First-principles data

tetragonal MoCoCa2O6 (I4/m, #87) was studied in r²SCAN, where its V/N equals 11.5 A^3/atom.
Within HSE12, the point defect Sc_{Ti} in tetragonal GaTiMg2 (P4/mmm, #123) (1 in 8) is found to have an electronic DOS in a window of about ±0.4 eV centered on the Fermi energy of 0.378 states/eV per atom.
A thin (001)-oriented layer of Ni3Nb (about 14 Å thick, with Sn for the outermost Nb) was studied in r²SCAN, where its vacuum work function equals 4.65 eV.
Within HSE06, the point defect I_{Te} in tetragonal MgLi2GeTe4 (I-4, #82) (1 in 16) is found to have a calculated largest energy gap near the Fermi level of 0.662 eV, a calculated E_gap (HOMO-LUMO) of 0.652 eV, a cell spin magnetic moment of 1 Bohr magnetons and a largest on-site spin moment of 0.238 Bohr magnetons.
Within MS1, tetragonal CuBaSe2(100) surface (P4/nmm, #129) (9.1 Å film) (remark: doubtful) is found to have an electronic DOS in a window of about ±0.2 eV centered on the Fermi energy of 0.422 states/eV per atom.
Within PBEsol, hexagonal Mo2NbTiN4 (P-6m2, #187) is found to have an a of 2.858 Å and a c of 11.23 Å.
The (11-20) surface of HfTi3As2P2 (P3m1) (3.6 Å film) was studied in r²SCAN, where its vacuum work function equals 4.87 eV.
A neutral Ag vacancy in AgZn5Ga4 (R-3m) (40-atom cell, from the pure elements) was studied in PBEsol, where its E_form equals 0.98 eV.
Within GAM, hexagonal Al2Pt3Sc(10-10) surface (P6_3/mmc, #194) (11.1 Å film) is found to have a vacuum work function of 4.23 eV.
Within HSE06, tetragonal SnMoTi (I4/mmm, #139) is found to have an electronic DOS in a window of about ±0.4 eV centered on the Fermi energy of 0.578 states/eV per atom.
Within r²SCAN, the point defect Te_{Mo} (site 2 of 2) in monoclinic Mo2Zn3O9 (P2_1/m, #11) (1 in 4) is found to have a substitution energy E_sub of 5.31 eV.
Within MS-PBEl, Y substituting for Pt in Pt (I4/mmm) (1 in 36) is found to have an electronic DOS in a window of about ±0.4 eV centered on the Fermi energy of 1.374 states/eV per atom.
The (001) surface of Sc6Ru5Ag (Immm) (6.7 Å film) was studied in r²SCAN, where its calculated band gap Eg equals 0.00 eV.
P substituting for S (site 2 of 2) in MgCd2S3 (Immm) (1 in 15) was studied in r²SCAN+D3(BJ), where its substitution energy E_sub equals 2.96 eV.
The (11-20) surface of MnSe (P63/mmc) (7.5 Å film) was studied in r²SCAN (remark: not the ground state), where its electronic DOS in a window of about ±0.4 eV centered on the Fermi energy equals 0.493 states/eV per atom, its electron spin polarization in an energy window around EF equals 29.78 % and its largest on-site spin moment equals 4.194 Bohr magnetons.
orthorhombic Sn2Al2Sr3(100) surface (Immm, #71) (11.1 Å film) was studied in PBEsol, where its vacuum work function equals 3.59 eV.